HfZrTiN (Cm), periodic 2/2 multilayer
functional: vdW-DF-C09
DOS near E_F (about ±0.4 eV): 0.740 states/eV per atom